Computed values

[MACE-MPA-0 (machine-learned potential)] W2Mo2GeSi7 in P4mm, No. 99: bulk modulus = 259 GPa
[PBEsol+D3(BJ)] KBaAs in F-43m, No. 216: bulk modulus = 27 GPa